First-principles data

* β-dysprosium dihydride: r2SCAN meta-GGA elastic constant (C11) 142 GPa, elastic constant (C12) 62.5 GPa, elastic constant (C44) 77.0 GPa